We ran WC on Fe2Pd3Cu (space group P4/mmm) (on the lattice of Fe2Pd3Au) and found that its net magnetization is 1.15 μ_B/atom.
When Mg2Cd2BeSe5 (space group No. 44) is calculated with HSE06, the polycrystalline shear wave velocity is 2.140 km/s and the elastic Debye temperature θ_D is 243.6 K.
When WMo2Ta (space group No. 123) (on the lattice of WMo2Cr) is calculated with r2SCAN, the DOS within ~0.2 eV of E_F is 0.409 states/eV per atom and the avg. Fermi velocity v_F is 8.233 10⁵ m/s.
We ran HSE06 on Sc6TaSbO2 (space group No. 225) and found that its volume is 17.4 Å³ per atom.
When Bi3SbGe2O10 (space group No. 1) is calculated with PBEsol, the G_VRH is 41.32 GPa, the modulus of elasticity (Hill average) is 102.1 GPa, the maximum zone-centre vibrational frequency of the computational cell is 806.7 cm⁻¹, the mixing enthalpy with respect to Cmc21 Bi2GeO5 and Cmc21 Sb2GeO5 is 1.648 meV atom⁻¹, the isotropic Poisson ratio (VRH) is 0.235 and the longitudinal sound speed in the polycrystalline material is 3.958 km/s.
We ran PBEsol on Cs3Ag3Sb2 (space group No. 166) and found that its static dielectric constant ε_0 is 13.7.
When CsAuICl (space group No. 8) is calculated with WC, the m_h* (harmonic average over directions) is 1.607 m0.
When Mg3Zn3GeO8 (space group No. 12) is calculated with SevenNet-0 (machine-learned potential), the volume is 10.5 Å³ per atom.